Formula, Symmetry, Theory, "Resistivity × MFP, worst axis [×10⁻¹⁶ Ω m²]"
Rh2ZrSb, "P6_3/mmc, No. 194", DFT (r2SCAN), 37.8
SrAuGa, "Imm2, No. 44", DFT (r2SCAN), 51.1
Ca6PdIn3, "P2_1/m, No. 11", DFT (r2SCAN), 93.3
NiPd2Sb6, P-31m, DFT (r2SCAN), 22.7